[DD-r2SCANH+SOC] Rb2HfBrI5 (space group I4mm): computed direct band gap = 3.839 eV
[HSE06] Cd3PBrI2 (space group Pm), +1.5% uniaxial strain along [010], other dimensions held: computed direct band gap = 2.145 eV
[GLLB-SC] barium strontium telluride (BaSrTe2) (space group R-3m): computed direct band gap = 3.839 eV
[HSE06] Ba2ScO3F (space group P4/nmm): computed direct band gap = 5.250 eV, hole effective mass (harmonic mean over directions) = 2.007 m0, modulus of rigidity (Hill average) = 44.11 GPa, E_Hill = 113.7 GPa, stiffness matrix element C11 = 161.3 GPa, stiffness matrix element C12 = 64.77 GPa
[HSEsol] rubidium potassium iodide (Rb3K2I5) (space group Immm): computed direct band gap = 4.047 eV
[HSE06] Ga3AlAs2P2 (space group Pmm2): computed direct band gap = 2.113 eV
[HSE06] calcium copper nitride (CaCuN) (space group P42/mmc): computed direct band gap = 1.438 eV
[HSE06] SrGaScS4 (space group P4/nbm): computed direct band gap = 3.671 eV, hole effective mass (harmonic mean over directions) = 1.415 m0, modulus of rigidity (Hill average) = 16.95 GPa, E_Hill = 43.61 GPa, stiffness matrix element C11 = 53.19 GPa, stiffness matrix element C12 = 17.21 GPa
[DD-r2SCANH] BaYO2Cl (space group P4mm): computed direct band gap = 6.311 eV
[GW (G0W0 from HSE06)] carborundum (SiC) (space group P3m1), +1.5% biaxial strain in the (11-20) plane: computed direct band gap = 4.179 eV [experiment: unstrained SiC (cubic, F-43m): smallest direct gap 6.0 eV (300 K)]
[HSE06] Ti4Ni4In2BiSb (space group I-4), -0.5% biaxial strain in the (001) plane: computed direct band gap = 0.561 eV, ΔE vs. the undeformed cell = 0.693 meV atom⁻¹, average in-plane stress (σxx + σyy)/2 (tensile > 0) = -1.294 GPa
[LDA] MgCd3S2Se2 (space group R3m): computed direct band gap = 0.708 eV
[r2SCAN] Ba2AlAsO6 (space group Fm-3m): computed direct band gap = 1.198 eV
[r2SCAN0] scandium indium aluminum nitride (Sc2InAlN4) (space group R3m): computed direct band gap = 3.804 eV
[HSE06] intermetallic LiZrIrSn (space group F-43m): computed direct band gap = 2.653 eV, hole effective mass (harmonic mean over directions) = 0.597 m0
[mBJ] wurtzite InN (space group P63mc), -2.4% uniaxial strain along [11-20]: computed direct band gap = 0.749 eV [experiment: unstrained InN (P63mc): band gap 0.7 eV (approximate)]
[M06-SX] NaAgPo (space group P4/nmm): computed direct band gap = 0.370 eV
[GW (G0W0 from r2SCAN)] Pb5STe4 (space group R3m): computed direct band gap = 1.627 eV
[HISS] Ga6PAs3Sb2 (space group P3m1): computed direct band gap = 0.422 eV
[SCAN] In2S3 (space group R-3m): computed direct band gap = 1.346 eV [experiment: In2S3 (β, I41/amd): smallest direct gap 2.0 eV (300 K, optical)]
[HSE06] LiLuSeTe (space group P3m1): computed direct band gap = 3.623 eV
[r2SCAN] rubidium scandium zinc bromide (RbScZnBr6) (space group P312): computed direct band gap = 3.366 eV
[HSE06] potassium yttrium sulfide (KYS2) (space group P-3m1), on the lattice of KBiS2: computed direct band gap = 4.186 eV, median of the optical transition energies = 7.345 eV
[HISS+SOC] SnGe3Si8 (space group P3m1): computed direct band gap = 1.145 eV, hole effective mass (harmonic mean over directions) = 0.228 m0
[MN12-SX] distrontium germanide (Sr2Ge) (space group Fm-3m), -1.5% uniaxial strain along [111], other dimensions held: computed direct band gap = 0.827 eV
[HSE12] GaAlS2Se (space group Cm), +1% biaxial strain in the (100) plane, other dimensions held: computed direct band gap = 3.426 eV, ΔE vs. the undeformed cell = 1.302 meV atom⁻¹, average in-plane stress (σxx + σyy)/2 (tensile > 0) = 0.878 GPa
[DSH] magnesium mercury zinc telluride (Mg3Hg2ZnTe6) (space group P3m1): computed direct band gap = 1.344 eV
[HLE17] Ge5STe4 (space group R3m): computed direct band gap = 0.724 eV
[PBEsol+D3(BJ)] Ga4AlP4Sb (space group Imm2): computed direct band gap = 0.701 eV
[r2SCAN+rVV10] potassium gallium indium oxide (K2GaInO4) (space group P2/m): computed direct band gap = 3.317 eV
[SCAN0] scheelite SrWO4 (space group I41/a): computed direct band gap = 7.111 eV
[PBEsol+SOC] intermetallic ZrRhBi (space group F-43m): computed direct band gap = 1.234 eV